Calculated properties

| compound | space group | case | functional | result |
|---|---|---|---|---|
| NaYAsBr | R3m | +2% biaxial strain in the (0001) plane | LDA | lowest zone-centre optic mode frequency (negative when imaginary) 72.47 cm^-1; one-third of the trace of the high-frequency dielectric tensor 6.779 |
| L10 NiFe | P4/mmm | at 10 GPa | EAM (force field) | lowest zone-centre optic mode frequency (negative when imaginary) 409.0 cm^-1 |
| tetragonal lead(II) titanate | - | -0.8% uniaxial strain along [110] | GGA-PBEsol | lowest zone-centre optic mode frequency (negative when imaginary) 93.24 cm^-1 |
| Na3As-type trirubidium arsenide | - | +2% biaxial strain in the (0001) plane, other dimensions held | MACE-MPA-0 (machine-learned potential) | lowest zone-centre optic mode frequency (negative when imaginary) 34.00 cm^-1 |
| boron nitride | P63/mmc | +2% biaxial strain in the (0001) plane | vdW-DF-cx | lowest zone-centre optic mode frequency (negative when imaginary) 47.25 cm^-1 |
| La5Pb3Br | P63/mcm | on the lattice of La5Pb3Cl | GGA-PBEsol | lowest zone-centre optic mode frequency (negative when imaginary) 35.68 cm^-1 |
| 2H-gallium monoarsenide | - | -1% biaxial strain in the (10-10) plane | GGA-PBEsol | lowest zone-centre optic mode frequency (negative when imaginary) 51.53 cm^-1 |
| Sr2H2ClBr | P4mm | +6.75% shear strain between [110] and [001] | SevenNet-l3i5 (machine-learned potential) | lowest zone-centre optic mode frequency (negative when imaginary) 73.98 cm^-1 |